Calculated properties

compound; space group; case; method; result
orthorhombic perovskite monostrontium ruthenate; -; -; PBEsol; formation energy from the elements -1.9 eV atom⁻¹
K2(SH)(SeH); #6; -; HSE06; formation energy from the elements -0.8 eV atom⁻¹
TlSnNb2S4; P-3m1; -; r2SCAN+rVV10; volume 21 Å³ per atom
Nb2RuMo2Te4; #83; -; r2SCAN; "mass per unit volume 5.91 g/cm³; energy relative to competing phases 104 meV per atom; cohesive energy (E_coh) 4.68 eV atom⁻¹; DOS at E_F 0.47 per eV per atom"
Na3Ti8B18; #187; -; r2SCAN+rVV10; energy relative to competing phases 45 meV per atom
Tl2Zr6N5; #164; -; r2SCAN; net magnetic moment μ 0.0 Bohr magnetons per atom
Bi20Se3; #166; -; r2SCAN+D4; "G 16 GPa; modulus of elasticity in tension 42 GPa"
BiSbSiO6; #149; -; G0W0 with spin-orbit coupling; calculated band-gap energy 4.2 eV
BaRhIn; #14; -; r2SCAN+rVV10; bulk modulus B 33 GPa
ZnGaS2Cl; #164; -; HSE06; calculated band-gap energy 0.4 eV
RhPtAs4; #14; -; r2SCAN; "mass per unit volume 9.27 g/cm³; energy relative to competing phases 69 meV per atom; cohesive energy (E_coh) 4.28 eV atom⁻¹; DOS at E_F 0.36 per eV per atom"
Sc16Ni15; #6; spin-restricted; r2SCAN; volume 17 Å³ per atom